Computed values

| formula | space group | case | method | remark | result |
|---|---|---|---|---|---|
| Hf2RhAu3 | P4mm | neutral Au vacancy (next to 1 Au, 5 Hf and 4 Rh), 24-atom cell, from the pure elements | DFT (LDA) | doubtful | ΔEf 2.13 eV |
| Na2PdS2 | #36 | substitutional calcium on the sodium site (CaNa) (7-fold site), 1 in 12 | DFT-HSE06 | doubtful: it includes the strain energy of another functional's geometry | substitution energy E_sub -0.90 eV |
| Si6C5Ge | P-4m2 | neutral Li interstitial, 48-atom cell, from the pure elements | DFT-PBEsol | doubtful: a reported test of magnetic order or of stability may not show what is said of it | ΔEf -0.05 eV |
| Ti2ZnAl3 | #194 | (10-10) face, 13.3 Å film | BEEF-vdW | - | DOS near EF (about ±0.2 eV) 0.859 states/eV per atom |
| V3CoNi2Si3 | P3m1 | Ga substituting for Si (site 2 of 3), 1 in 12 | DFT-r2SCAN | doubtful: the cells may be in different spin or electronic states, so their differences needn't come from the stated change | substitution energy E_sub -0.22 eV |
| Y2Ir3Ga | #166 | neutral antisite yttrium on the gallium sublattice (YGa), 48-atom cell | HSEsol | - | DOS near EF (about ±0.4 eV) 0.447 states/eV per atom |
| Hf3V2Ge3 | #193 | - | DFT-r2SCAN | - | lattice parameter along the a axis 7.697 angstrom; c-axis lattice parameter 5.200 angstrom |
| BiGaSnTe | R3m | neutral Bi-on-Ga antisite, 28-atom cell, from the pure elements | rVV10 | - | ΔEf 0.71 eV |
| Ni4Cu5 | #139 | substitutional iron on the nickel site (FeNi), 1 in 12 | DFT-r2SCAN | - | DOS near EF (about ±0.4 eV) 0.718 states/eV per atom; spin polarization near EF -50.35 %; total spin moment ms of the cell 8.236 μB; largest local magnetic moment (spin contribution) 3.188 μB |
| VIrGa | #189 | - | EV93 | - | DOS near EF (about ±0.2 eV) 0.530 states/eV per atom |
| Y8C3N | R-3m | neutral N-on-C antisite, 24-atom cell | DFT (LDA) | - | DOS near EF (about ±0.4 eV) 0.825 states/eV per atom |
| Mg2Zn3Se2Te3 | #160 | (11-20) face, 6.4 Å film | DFT-HSE06 | - | ionization energy 5.95 eV |
| RbAu3Si | #160 | (11-20) face, 10.2 Å film | DFT-r2SCAN | - | surface energy σ 0.54 J/m^2 |
| SrMoF6 | #148 | substitutional bismuth on the molybdenum site (BiMo), 1 in 4 | DFT-r2SCAN | - | c-axis lattice parameter 15.44 angstrom; mean distance between the dopant and its 6 nearest neighbours 2.263 angstrom |
| MgBe3Ge4P8 | C2 | - | DFT-PBEsol | - | lowest photon energy hν with α ≥ 10 μm⁻¹ 2.278 eV; optical reflectance for 589 nm light 36.62 %; real part of the complex refractive index at 589 nm 4.037; optical extinction coefficient at a wavelength of 589 nm 0.324; real part of the complex refractive index at 193 nm 1.439; optical extinction coefficient at a wavelength of 193 nm 2.746 |
| Ba2Sn3O8 | #12 | - | rigid-ion Morse (force field) | - | bulk modulus K 89 GPa |